Task: estimate the r²SCAN+rVV10 result for Cd3TeSe2(132) surface [Fdd2].
Answer: E_surf 0.4 J/m2

Q: What does DFT (r2SCAN) give for HgTl5Te2(010) surface [Pbam]?
A: The work function is 3.5 eV.

Q: What does DFT (r2SCAN) give for Th2In(111) surface [I4/mcm]?
A: The E_surf is 1.2 J/m2.

Q: What does DFT (r2SCAN) give for Hf3N(0001) surface [P6322]?
A: The E_surf is 2.4 J/m2.

Q: What does hybrid DFT (HSE06) give for Cu2SeCl [I-42d]?
A: The formation energy per atom is -0.3 eV atom⁻¹.

Q: What does DFT (r2SCAN) give for SrAg2Sn2 [I4/mmm]?
A: The net magnetic moment μ is 0.0 μB/atom.

Q: What does r²SCAN+U give for lammerite (Cu3(AsO4)2) [P21/c]?
A: The formation energy per atom is -1.2 eV atom⁻¹.
Measurements on it find a formation enthalpy of -1522.6 kJ/mol (298 K).

Task: estimate the DFT (r2SCAN) result for PTeO5 [Pnma].
Answer: Drude plasma frequency for E ∥ a 3.80 eV, ωp,b 2.03 eV and plasma energy along the c direction 0.36 eV